Simulation summary

ordered Hf0.5Ti1.5CoAu in Cm, #8 / r²SCAN / near-Fermi-level density of states (DOS, window half-width ≈ 0.4 eV) 0.750 states/eV per atom / enthalpy of mixing ΔH_mix from the P21/m end members Hf2CoAu and Ti2CoAu 18.24 meV per atom
Nb3Si2 in P4/mbm, Sn substituting for Nb (4-fold site), 1 in 18 / r2SCAN-L / near-Fermi-level density of states (DOS, window half-width ≈ 0.4 eV) 0.528 states/eV per atom
murdochite-type Mg6MnO8, Na incorporated on the Mg sublattice, 4.17% Na doping / HSE12 / calculated maximum bandgap in the neighbourhood of the Fermi energy 3.815 eV / calculated energy gap between occupied and unoccupied states 0.258 eV / cell spin magnetic moment 11 Bohr magnetons / largest local magnetic moment (spin contribution) 2.843 Bohr magnetons
Y4AgIn(110) surface in P4/mmm, #123, 5.0 Å thick layer / LDA / near-Fermi-level density of states (DOS, window half-width ≈ 0.2 eV) 1.634 states/eV per atom
MgTi4Rh5(110) surface in P4/mmm, #123, 4.4 Å thick layer / r²SCAN / ⟨d_NN⟩ 2.484 Å / slab thickness between the outermost nuclei 2.453 Å / shortest interatomic contact 2.400 Å
Mo2Cr in P-3m1 / HSE / calculated electronic band gap 0.00 eV
CoSeBr in C2/m, #12, 2D slab, thickness of 3 layers / LDA / calculated minimum direct energy gap 0.366 eV
BaAgBi in P-6m2, (11-20) surface, 4.9 Å film / HSE / calculated minimum direct energy gap 0.656 eV